First-principles data

cubic NbN(100) on a cubic YH₂(111) substrate / r2SCAN+rVV10 / work of separation: 1.90 J m-2 / closest atomic contact across the interface: 2.00 angstrom / work function difference (NbN minus YH₂): 0.217 eV
cubic Li₂S(111) deposited on hexagonal MnTe(0001) / r2SCAN+rVV10 with HSE06 band edges / valence band offset Ev(Li₂S) − Ev(MnTe): -0.104 eV / conduction band offset Ec(Li₂S) − Ec(MnTe): 3.16 eV
cubic Rb₂S(110) deposited on tetragonal Na₂HgO₂(110) / r2SCAN+rVV10 with HSE06 band edges / valence band offset Ev(Rb₂S) − Ev(Na₂HgO₂): 0.973 eV / conduction band offset Ec(Rb₂S) − Ec(Na₂HgO₂): 1.14 eV
orthorhombic Cu₃Al(001) on a trigonal MgCl₂(0001) substrate / r2SCAN+rVV10 (remark: this method failed a lab check: work of separation) / work of separation: 0.276 J m-2
cubic TaN(100) on a cubic MgO(100) substrate / r2SCAN+rVV10 / closest atomic contact across the interface: 2.44 angstrom / interface dipole barrier: 0.804 eV
cubic CuI(110) on a hexagonal Ba₄Ta₂O₉(101̄0) substrate / r2SCAN+rVV10 / work of separation: 0.488 J m-2 / closest atomic contact across the interface: 1.89 angstrom / interface dipole barrier: 1.80 eV
Fm-3m Li2Se(110) on Ibam SiSe2(010) / r2SCAN+rVV10 / work of separation: 0.192 J m-2 / closest atomic contact across the interface: 3.05 angstrom / interface dipole barrier: 0.271 eV
Mn2VAl (Fm-3m) / r²SCAN / largest atomic magnetic moment: 3.29 Bohr magnetons / magnetic polarization J: 0.88 T / magnitude of the spin polarization at the Fermi level: 12 %; vs experiment: ordered moment = 1.5 μB (L21, for Mn, 298 K, neutron powder diffraction), saturation moment per atom = 0.5 μB (L2_1 Heusler)
rhombohedral CsScHf₃Zr₈N₁₆ (R3̄m) / r²SCAN / modulus of rigidity: 32 GPa / tensile modulus: 84 GPa
tetragonal LiGaS₂ (lithium gallium sulfide) (I4̄2d) / r²SCAN / enthalpy of formation: -1.19 eV/atom
cubic Cu(111) on a hexagonal LaCu₂(0001) substrate / r2SCAN+rVV10 / work of separation: 3.06 J m-2 / closest atomic contact across the interface: 2.46 angstrom / work function difference (Cu minus LaCu₂): 0.710 eV
tetragonal CaHI(001) deposited on cubic Si(100), coincidence cell 3 / r2SCAN+rVV10 with HSE06 band edges / valence band offset Ev(CaHI) − Ev(Si): -1.68 eV / conduction band offset Ec(CaHI) − Ec(Si): 1.12 eV